Computed values

Within HISS, NbAs₂ (niobium diarsenide) (C2/m, No. 12) is found to have a calculated electronic gap between occupied and empty levels of 0.000 eV.
Within MS1, Ga_Al⁰ (site 5 of 6) in GaAl₆P₆As (R3m, No. 160) (42-site supercell, all Δμ = 0 relative to the elemental phases) (remark: doubtful: it includes the strain energy of another functional's geometry) is found to have a formation energy of 0.67 eV.
The (110) face of NbAlC (P4/nmm, No. 129) (thickness t = 4.4 Å) was studied in PET-OMAD-S (machine-learned potential), where its γ_surf equals 1.47 J/m^2.
Within HSE, a neutral H interstitial in CsCdN3O6 (R3) (33-atom cell) is found to have a maximum atomic displacement in the host lattice of 0.219 Å.
The (010) surface of Hf3Ni2Si4 (C2/m) (7.8 Å film) was studied in GGA-PBEsol, where its density of electronic states g(E) within roughly 0.2 eV on either side of the Fermi level equals 0.476 states/eV per atom.
Within SevenNet-0 (machine-learned potential), HfCo2B2 (I4/mmm) is found to have a B_0 of 268 GPa.
Within r²SCAN, Cl_B in PtB (platinum monoboride) (R-3m, No. 166) (1 out of 14) is found to have a density of electronic states g(E) within roughly 0.4 eV on either side of the Fermi level of 0.248 states/eV per atom.
Within r²SCAN, the (100) face of V₄WRu (Cmmm, No. 65) (thickness t = 4.2 Å) is found to have a mean NN distance of 2.460 Å, a slab thickness d between the centres of the outermost atoms of 2.162 Å and a minimum interatomic distance of 2.427 Å.
The (001) surface of CaMgS2 (Cmcm) (8.2 Å film) was studied in HSE, where its EA equals 1.68 eV.
Within GGA-PBEsol, the (100) surface of HfRhNiZn (I-4m2) (10.1 Å film) is found to have a calculated electronic band gap of 0.00 eV.
Within r²SCAN, the (10-10) face of MgYAu₂ (P6₃/mmc, No. 194) (thickness t = 12.0 Å) (remark: doubtful) is found to have a density of electronic states g(E) within roughly 0.2 eV on either side of the Fermi level of 0.525 states/eV per atom.
In the lab, undoped Mg2SiO4 (forsterite, Pnma) shows a band gap of 8.7 eV (300 K, normal-incidence specular reflectance). Within DD-r2SCANH, Re substituting for Mg in Mg2SiO4 (Fd-3m) (1 in 8) (remark: doubtful) is found to have a calculated largest energy gap near the Fermi level of 4.001 eV.
Within WC, a neutral As vacancy in ZnMnAsO (P4/nmm) (32-atom cell) (remark: doubtful) is found to have a total magnetization of the cell of 0.059 Bohr magnetons.
Within LDA, the (100) face of Cd₃Zn₃S₄Se₂ (C2, No. 5) (thickness t = 6.0 Å) (remark: doubtful: it includes the strain energy of another functional's geometry) is found to have a γ_surf of 0.53 J/m^2.
Cu substituting for Co in CoSn2 (I4/mcm) (1 in 8) was studied in GGA-PBEsol, where its substitution energy E_sub equals 0.46 eV.
Within HSE, As_P⁰ (site 2 of 7) in In₇AlP₇As (Pm, No. 6) (32-site supercell, all Δμ = 0 relative to the elemental phases) (remark: doubtful: it includes the strain energy of another functional's geometry) is found to have a formation energy of -0.01 eV.
Within MEAM (force field), Cr₃Mn₄ (I4/mmm, No. 139) is found to have a C44 of 86.33 GPa, a Poisson's ratio ν_H in the Hill approximation of 0.313, a longitudinal sound speed in the polycrystalline material of 5.728 km s⁻¹, a polycrystalline transverse sound velocity of 2.987 km s⁻¹ and a Debye temperature (elastic) of 431.7 K.
Within HSE12s, the (11-20) surface of Ti2Ni3Si4 (P-3m1) (7.6 Å film) (remark: doubtful: it includes the strain energy of another functional's geometry) is found to have a γ_surf of 1.86 J/m^2.
The (010) surface of Mg2ZnO3 (Ama2) (7.9 Å film) was studied in r2SCAN+D3(BJ)-ATM, where its ionization potential equals 6.00 eV.
Li substituting for Mg in Mg4LaZn8 (C2/m) (1 in 8) was studied in vdW-DF, where its density of electronic states g(E) within roughly 0.4 eV on either side of the Fermi level equals 0.311 states/eV per atom.
Within HSE06+D3(BJ), Se_S⁰ (site 2 of 2) in Hf₃ZrS₂Se₆ (P3m1, No. 156) (36-site supercell, all Δμ = 0 relative to the elemental phases) (remark: doubtful: it includes the strain energy of another functional's geometry) is found to have a formation energy of 0.41 eV.
ordered ZrSi₀.₂₅Ge₁.₇₅ (Cm, No. 8) was studied in r²SCAN, where its B_0 equals 118 GPa.
An isolated sheet of In₆Ga₂TeSe₇ (Cm, No. 8) (1 ML) was studied in r2SCAN+D3(BJ) (remark: doubtful), where its ionization potential equals 6.04 eV.
CuS₂C₂O₆F₆ (P-1, No. 2) was studied in LDA, where its magnetic moment equals 0.00 Bohr magnetons per atom.
Within WC, Zn_Fe in Fe₂TlSe₂ (I4/mmm, No. 139) (1 out of 10) (remark: doubtful: the cells may differ in a second way, such as a distortion that only some of them made, so their differences needn't come from the stated change) is found to have a density of electronic states g(E) within roughly 0.4 eV on either side of the Fermi level of 0.489 states/eV per atom and a spin polarisation near the Fermi level of -58.50 %.
Au₆In₂Sn (C2/m, No. 12) was studied in BEEF-vdW, where its density of electronic states g(E) within roughly 0.2 eV on either side of the Fermi level equals 0.300 states/eV per atom.
Au₂HgSiSSe₃ (Cm, No. 8) was studied in sX-LDA, where its calculated electronic band gap equals 0.97 eV.
Within r²SCAN, the (100) face of Y₂Ge₅ (Pmmn, No. 59) (thickness t = 3.9 Å) is found to have a density of electronic states g(E) within roughly 0.2 eV on either side of the Fermi level of 0.270 states/eV per atom.
Within r2SCAN+D3(BJ), a neutral Te vacancy (site 3 of 5) in In2Sb2SeTe5 (Cm) (30-atom cell, from the pure elements) is found to have a formation energy of 1.46 eV.
An isolated sheet of WMoSSe₃ (P2₁/m, No. 11) (1 ML) was studied in HSE06+D3 (remark: doubtful), where its ionization potential equals 5.90 eV.
Within LDA, the (010) face of Cs₂Se (cesium selenide) (Fdd2, No. 43) (thickness t = 14.4 Å) is found to have an ionization potential of 2.86 eV.
Within GAM, the (001) surface of KLiO (Cmce) (12.8 Å film) (remark: doubtful: it includes the strain energy of another functional's geometry) is found to have a γ_surf of 0.76 J/m^2.